Calculated properties

With PBEsol, we obtain for Ag3Au5Ga6 [Amm2] (remark: doubtful: the cell and its end members may not have kept one structure) an energy of mixing from Ag4Ga3 and Au4Ga3 in the I4mm structure of -29.59 meV/atom.